DFT results

At the SCAN level, AuSbAs (P2₁3) shows a DOS within ~0.4 eV of EF of 0.387 states/eV per atom. According to PBEsol, Cr₄ZrSe₈ (P-3m1) (spins alternating (10-10) planes) has a DOS within ~0.4 eV of EF of 0.422 states/eV per atom, a maximum local spin moment of 2.604 Bohr magnetons and an energy relative to the FM-initialized state of 14.02 meV per Cr atom. According to r2SCAN, Cd₃Zn₈ (C2/m) (on the lattice of Au3Zn8) has a DOS within ~0.4 eV of EF of 0.287 states/eV per atom. At the HSE06 level, ZrMo₂SnTe₈ (P2/m) (at 4 GPa) shows a DOS within ~0.4 eV of EF of 0.360 states/eV per atom. According to PBEsol, Sc₄CSeS₂ (P-1) has a DOS within ~0.4 eV of EF of 0.321 states/eV per atom, a VRH shear modulus G of 78.08 GPa, an aggregate Young's modulus Y (VRH) of 190.3 GPa, an energy relative to the Cmmm ordering of 30.64 meV/atom, a Poisson's ratio from the Hill-averaged bulk and shear moduli of 0.219 and a longitudinal sound velocity vl (polycrystalline) of 7.186 km s⁻¹. According to PBEsol, TaNbFe₄Pt₂ (P4/mmm) (no spin) has a DOS within ~0.4 eV of EF of 1.218 states/eV per atom and a relative energy vs. the run started from ferromagnetic order of 47.40 meV per Fe atom. According to r²SCAN+SOC, Nb₆Cr₅Ni (Immm) (-3.6% uniaxial strain along [001], other dimensions held) has a DOS within ~0.4 eV of EF of 0.870 states/eV per atom. At the HSE06 level, Ru2Cu3PtAl6 (P4/mmm) shows a DOS within ~0.4 eV of EF of 0.219 states/eV per atom. At the r2SCAN level, Nb₂SSeTe₂ (P3m1) (+1% biaxial strain in the (0001) plane, other dimensions held) shows a DOS within ~0.4 eV of EF of 0.728 states/eV per atom. According to rev-vdW-DF2+SOC, rock salt NiO (remark: doubtful) has a DOS within ~0.4 eV of EF of 0.787 states/eV per atom and a maximum local spin moment of 1.221 Bohr magnetons. As measured, it has an ordered moment of 1.8 μB (for Ni, neutron diffraction). According to PBEsol, CsLiHgF₆ (P312) has a DOS within ~0.4 eV of EF of 0.604 states/eV per atom. According to rev-vdW-DF2, Al₃B₃N₄As₂ (Amm2) has a DOS within ~0.4 eV of EF of 0.156 states/eV per atom. At the LDA level, ZrTi3Co2Ni2Ge4 (Pm) (at 1.5 GPa) shows a DOS within ~0.4 eV of EF of 0.751 states/eV per atom. According to PBEsol, Ni₃Ag₂PtCu₉ (Cm) has a DOS within ~0.4 eV of EF of 0.670 states/eV per atom, a DOS spin polarization near EF of -15.78 % and a maximum local spin moment of 0.232 Bohr magnetons. At the PBEsol level, KMoOsO₆ (P312) shows a DOS within ~0.4 eV of EF of 0.498 states/eV per atom, a DOS spin polarization near EF of 3.12 % and a maximum local spin moment of 0.859 Bohr magnetons. At the r2SCAN level, Ta₆CP₅ (Amm2) shows a DOS within ~0.4 eV of EF of 0.249 states/eV per atom.